Simulation summary

AlAg3Ca2 [P63/mmc] by r2SCAN => E_f -0.32 eV per atom
AlCrIr2 [P4/mmm] by r2SCAN => E_f -0.62 eV per atom
UNiNaS3 [Cmcm] by r2SCAN => E_f -1.40 eV per atom
ZrAc2Rb2S6 [C2/m] by r2SCAN+rVV10 => E_f -2.04 eV per atom
IrNiMnV [Pmmm] by r2SCAN => E_f -0.39 eV per atom
Zn3Cu12Ni [P4/mmm] by r2SCAN => E_f -0.05 eV per atom
GeB2S4 [Cccm] by r2SCAN => E_f -0.32 eV per atom
Co8MnLa3 [R3m] by r2SCAN => E_f 0.07 eV per atom
Ga2CuMg2 [C2/m] by r2SCAN => E_f -0.17 eV per atom
In3Cu3Sr [Pmmn] by r2SCAN => E_f -0.22 eV per atom
ZnNi14Ti [P4/mmm] by r2SCAN => E_f -0.11 eV per atom
TlFeAs2O8 [I-4m2] by r2SCAN+U => E_f -1.29 eV per atom